* CsCl-type RhMn, +2.4% (110) biaxial strain: DFT (PBEsol) density of states within about 0.2 eV of the Fermi energy 0.800 states/eV per atom, average Fermi velocity 3.858 10⁵ m/s, electron spin polarization in an energy window around EF 78.95 %, maximum local spin moment 3.478 Bohr magnetons, ΔE vs. the undeformed cell 17.39 meV per atom, mean in-plane stress σ∥ (positive = tensile) 8.011 GPa; vs measured: unstrained RhMn (tetragonal CuAu (L1_0) type, P4/mmm): ordered moment 2.3 μB (for Mn, 77 K, neutron diffraction)
* ScPdAs (space group F-43m): PBEsol+DMFT largest local d moment surviving at long times in the paramagnet 0.000 Bohr magnetons, highest instantaneous on-site magnetic moment of the d electrons 0.776 Bohr magnetons
* ordered Ba₁.₅Sr₀.₅Ag₂Se₃ (space group Cm, No. 8), -1% (100) biaxial strain: DFT (r2SCAN) atomic volume 27.6 Å³/atom
* V4Pt (space group R-3m): DFT (LDA) density of states within about 0.2 eV of the Fermi energy 1.081 states/eV per atom
* Al₄Cu₄MoV₃ (space group I4mm, No. 107): vdW-DF-cx density of states within about 0.4 eV of the Fermi energy 0.500 states/eV per atom
* ordered Na₀.₅Li₀.₅AuPbTe₂ (space group P2, No. 3), uniaxial [100] strain of -2%: PET-OMat-S (machine-learned potential) ΔE vs. the undeformed cell 0.996 meV per atom, longitudinal stress in uniaxial tension (+) or compression (−) -0.468 GPa
* Y2VFeO2Se4 (space group C2/m): PBEsol+SOC net magnetization 0.23 μB per atom
* Ta2NbCN2 (space group Cm): SevenNet-l3i5 (machine-learned potential) atomic volume 11.3 Å³/atom
* GaAsSiSe (space group P3m1, No. 156): rev-vdW-DF2 compression modulus 32 GPa
* Zn₂CuPd (space group P4/mmm, No. 123): PET-OMAD-S (machine-learned potential) (remark: doubtful: it relaxed to a cell whose proportions differ from the given one's by over 8%) elastic modulus C44 88.01 GPa, νH 0.400
* BaSr3H4P4 (space group Imm2): hybrid DFT (HSE06) heat of formation -0.77 eV per atom
* ordered Mg₀.₂₅Zn₀.₂₅Cd₀.₅S₀.₇₅Se₀.₂₅ (space group Cm, No. 8): DFT (r2SCAN) direction-averaged hole mass mh (harmonic mean) 0.405 mₑ, maximum phonon frequency at Γ (simulation cell) 344.5 cm-1, ΔE_mix vs. Cm MgCd₃S₃Se and Cm MgZn₃S₃Se -0.083 meV per atom